formula, space group, case, method, calculated energy gap [eV]
B3Sb2As, Imm2, (001) in-plane biaxial strain of -0.75%, HSE06+D3(BJ), 1.26